DFT results

Formula & Space group & System & Theory & Remark & Result & observed \\
\hline
half-Heusler AsHfRh & - & Rh$_{\mathrm{i}}$ (q = 0), supercell size: 24 atoms, reference: pure elements & TM & - & ΔE$_{f}$ 1.51 eV & - \\
Ag$_{4}$Cu$_{3}$ (110) surface & C2/m, No. 12 & 10.9-Å-thick slab & HSEsol & doubtful: it includes the strain energy of another functional's geometry & surface energy per unit area 1.28 J m⁻² & - \\
BaO$_{3}$Ta & Pm$\bar{3}$m, No. 221 & - & GGA-PBEsol & - & volume 13.5 Å^3/atom & - \\
BaBiO$_{3}$ & R3, No. 146 & P$_{\mathrm{Bi}}$ (site 2 of 2), 1-in-8 replacement & TPSSh & - & computed maximum gap around the Fermi energy 2.659 eV; computed gap between the highest occupied and lowest unoccupied levels 2.659 eV & - \\
MoV (100) surface & Pmmn, No. 59 & 9.2-Å-thick slab & r²SCAN & - & density of states within about 0.2 eV of the Fermi energy 0.988 states/eV per atom & - \\
BNTi$_{2}$ (001) surface & Cmcm, No. 63 & 7.5-Å-thick slab & r²SCAN & - & E$_{vac}$ − E$_{F}$ 3.41 eV & - \\
AgAl$_{4}$Ga$_{3}$Sr$_{2}$ & P$\bar{4}$m2, No. 115 & Li$_{\mathrm{Ag}}$, 1-in-4 replacement & HSE & doubtful & density of states within about 0.4 eV of the Fermi energy 0.218 states/eV per atom & - \\
AgCaInY & F$\bar{4}$3m, No. 216 & Y$_{\mathrm{Ca}}$ (q = 0), 32-atom simulation cell & GGA-PBEsol & - & density of states within about 0.4 eV of the Fermi energy 0.569 states/eV per atom & - \\
tetragonal Cs$_{2}$TiBr$_{5}$I & I4mm & - & DFT-LDA & doubtful & conduction-band effective mass 2.21 m_e & - \\
Cs$_{2}$K$_{2}$NiO$_{4}$ & Cm, No. 8 & - & DFT-LDA & doubtful: it includes the strain energy of another functional's geometry & ΔE$_{f}$ -1.44 eV atom⁻¹ & - \\
Cu$_{2}$PdY$_{4}$Zn & - & (11$\bar{2}$0) slab, approx. thickness: 7 Å, orientation: {110} (parent cubic basis), substitution: Au for outermost Cu & HSE & - & density of states within about 0.2 eV of the Fermi energy 0.642 states/eV per atom & - \\
BaRuY$_{3}$ (001) surface & Pmma, No. 51 & 19.9-Å-thick slab & PET-MAD-S 1.6 (machine-learned potential) & - & surface energy per unit area 0.55 J m⁻² & - \\
CdSbTl & Pnma, No. 62 & - & GGA-PBEsol & - & density of states within about 0.4 eV of the Fermi energy 0.162 states/eV per atom & - \\
Co$_{2}$Fe$_{5}$Ni & Pm, No. 6 & V$_{\mathrm{Ni}}$ (q = 0), 32-atom simulation cell & r²SCAN & - & average displacement of first-nearest-neighbor atoms away from the defect site -0.077 angstrom; largest host-atom relaxation distance 0.116 angstrom & - \\
AgCr$_{2}$S$_{4}$ (001) surface & C2/m, No. 12 & 15.8-Å-thick slab & r²SCAN & - & E$_{vac}$ − E$_{F}$ 5.32 eV & - \\
AgSr$_{2}$ & C2/m, No. 12 & - & TM & doubtful: it includes the strain energy of another functional's geometry & ΔE$_{f}$ -0.10 eV atom⁻¹ & - \\
CaSe$_{2}$Y & P4/mmm, No. 123 & - & GGA-PBEsol & - & ΔE$_{f}$ -1.94 eV atom⁻¹ & - \\
AsBa$_{2}$Pt$_{6}$Si & R$\bar{3}$m, No. 166 & - & GGA-PBEsol & - & min. optical phonon freq. at Γ (imag. as negative) 46.95 cm-1 & - \\
Al$_{2}$MnO$_{8}$W & Cmmm, No. 65 & V$_{\mathrm{O}}$ (q = 0) (next to 1 Al, 1 Mn and 1 W), 48-atom simulation cell & rMS-RPBEl & - & net magnetic moment of the simulation cell (spin only) 12 μB; highest spin magnetic moment among all atomic sites 3.527 μB & - \\
IrMo$_{4}$RuTaW & Pmm2, No. 25 & - & vdW-DF3-opt1 & - & density of states within about 0.4 eV of the Fermi energy 1.025 states/eV per atom; alloy formation enthalpy from the Pmmm parent compounds W$_{2}$Mo$_{4}$RuIr and Ta$_{2}$Mo$_{4}$RuIr -4.414 meV atom⁻¹ & - \\
Ba2LuBiO6 & C2/m & neutral Ba vacancy, 30-atom cell & GGA-PBEsol & - & computed gap between the highest occupied and lowest unoccupied levels 0.000 eV & - \\
LaIr2GaGe & P4/nmm & (100) surface, 8.4 Å film & GGA-PBEsol & - & computed band gap E$_{g}$ 0.00 eV & - \\
GaInSrZn$_{2}$ (100) surface & I4mm, No. 107 & 8.8-Å-thick slab & HSE & doubtful: it includes the strain energy of another functional's geometry & surface energy per unit area 0.84 J m⁻² & - \\
GeSc$_{5}$Te$_{4}$ (100) surface & I4/m, No. 87 & 4.6-Å-thick slab & r2SCAN+D3(BJ)-ATM+SOC & - & density of states within about 0.2 eV of the Fermi energy 0.682 states/eV per atom & - \\
P$_{4}$W & C2/c, No. 15 & - & GGA-PBEsol & - & Debye temperature Θ$_{D}$ from the average sound velocity 520.6 K & - \\
Ga$_{3}$Ge$_{2}$RuY$_{3}$ (10$\bar{1}$0) surface & P$\bar{6}$2m, No. 189 & 6.0-Å-thick slab & WC & doubtful: it includes the strain energy of another functional's geometry & surface energy per unit area 1.38 J m⁻² & - \\
AgTiZr & P4/nmm, No. 129 & - & GGA-PBEsol & - & lattice parameter a 3.458 angstrom; c-axis length 9.275 angstrom; density ρ 7.396 g/cm3; mean NN distance 2.829 angstrom; average distance from Ag to its 14 nearest neighbors 3.089 angstrom & - \\
AsAu$_{3}$Ba$_{2}$Sn$_{4}$ & P$\bar{4}$m2, No. 115 & Au$_{\mathrm{i}}$ (q = 0), supercell size: 30 atoms, reference: pure elements & GGA-PBEsol & - & ΔE$_{f}$ 0.52 eV & - \\
B$_{2}$Mn$_{2}$Y & I4/mmm, No. 139 & - & HSE & - & computed band gap E$_{g}$ 0.00 eV & - \\
ordered In$_{0.25}$Al$_{0.75}$As & I2$_{1}$2$_{1}$2$_{1}$, No. 24 & V$_{\mathrm{Al}}$ (q = 0) (site 1 of 3), 32-atom simulation cell & r²SCAN & - & average displacement of first-nearest-neighbor atoms away from the defect site -0.132 angstrom; largest host-atom relaxation distance 0.185 angstrom & - \\
Br$_{2}$SeSr$_{2}$ & - & Te$_{\mathrm{Br}}$ in a sheet, 1-in-14 replacement & HSE & - & energy of substitution 3.07 eV & - \\
huanzalaite (MgO$_{4}$W) & - & - & DD-r2SCANH & - & computed maximum gap around the Fermi energy 5.867 eV; computed gap between the highest occupied and lowest unoccupied levels 5.867 eV & band gap = 4.06 eV (wolframite, direct, optical absorption) \\